Calculated properties

Within PBEsol ΔSCF on r2SCAN geometries, silicon substituting for gallium (Si_{Ga}) in GaAs (gallium arsenide) (charge +1, atom: As with 1 Si at 2.39 Å and 3 Ga at 2.49 Å, 2.4 Å from the defect) (remark: such values missed their lab check; one k-point can split like atoms by about 0.3 eV) is found to have an As 3d BE shift vs. pristine crystal of 0.53 eV.